crystal, space group, case, functional, result
V5Sb4, I4/m, -, DFT-r2SCAN, modulus of elasticity in shear 39 GPa; modulus of elasticity in tension 98 GPa
RbTl2In2, I4/mmm, -, r²SCAN+rVV10, proportion of the equilibrium crystal habit covered by {001} faces 1.4 %
Pb3CoSn12Te16, R3m, -, r²SCAN+rVV10, V/N 31.6 Å^3/atom
ZrCs4Te4, "P-1, No. 2", -, r²SCAN+rVV10, weighted surface energy of the Wulff shape 0.19 J/m²; surface area fraction of the dominant form on the equilibrium crystal shape 24 %; Wulff shape flatness 1.224; elongation of the crystal's equilibrium form 1.29; Wadell sphericity of the Wulff polyhedron 0.89; ΔE_f (5 nm particle) -1.208 eV per atom
PrSnGe, Cmcm, (041) surface, r²SCAN+rVV10, workfunction 4.19 eV
BeSr2P2, "Cmc21, No. 36", start: HSE06, GW (G0W0@HSE06), calculated bandgap energy 0.74 eV
FeW7(P2O7)8, P-1, -, r²SCAN+U, incompressibility 59 GPa
Zr4BN3, "Pm-3m, No. 221", species: O2, DFT-r2SCAN, energy release (−ΔE) on reactive uptake of O2 10.94 eV per molecule; first-step gravimetric O2 capacity 1.9 %
Pd3La4GeSb8, "P-42m, No. 111", no spin, r²SCAN+rVV10, V/N 25.5 Å^3/atom
Rh2TbSi2(105) surface, "I4/mmm, No. 139", -, DFT-r2SCAN, surface energy γ 1.81 J/m²
Sc5Ni2Ga5, C2/m, -, DFT-r2SCAN, elongation of the crystal's equilibrium form 1.1; Wulff shape flatness 1.1; surface area fraction of the dominant form on the equilibrium crystal shape 29 %; weighted surface energy of the Wulff shape 1.448 J/m²; ΔE_f (5 nm particle) -0.455 eV per atom; Wadell sphericity of the Wulff polyhedron 0.95
MnMg3Te4, "Pmn21, No. 31", -, r²SCAN+rVV10, modulus of elasticity in shear 12 GPa; modulus of elasticity in tension 34 GPa
SnBiO2Cl, "I4mm, No. 107", -, "the RPA on parting layers (on PBEsol's orbitals, with r²SCAN+rVV10's spacing and relaxation)", E_exf (RPA) 24.9 meV Å⁻²
Ni6La2Ca, "P6/mmm, No. 191", helium interstitial (He_i), DFT-r2SCAN, binding energy E_b of one inserted He atom -1.67 eV; ΔV_rel(He_i) 5.8 Å3; net cell magnetic moment change ΔM for one added He atom 0.01 μB
diaspore (AlO(OH)), Pnma, (100) surface, r²SCAN+rVV10, ionization potential (IP) 7.02 eV
GaCd3SbTe3, "R3m, No. 160", -, r²SCAN+rVV10, crystal density 5.71 g/cm³; decomposition energy ΔE_d (compound minus competing phases) 73 meV/atom; energy of cohesion 2.53 eV per atom